r²SCAN + T-matrix gives interstitial Ti in 3C-SiC (F-43m) (charge +4) (remark: not checked against measurements; the defect's scattering is probably a little low; a charged defect's resonance can depend on the cell's size) a lowest resonance frequency of phonon scattering from scattering phase shifts, sharp and broad resonances alike of 7.7 THz.

HSE06 (partly with r²SCAN force constants) + T-matrix predicts that a substitutional zinc impurity in diamond cubic Si (charge state -2) (remark: not checked against measurements) has a lowest resonance frequency of phonon scattering from scattering phase shifts, sharp and broad resonances alike of 3.0 THz.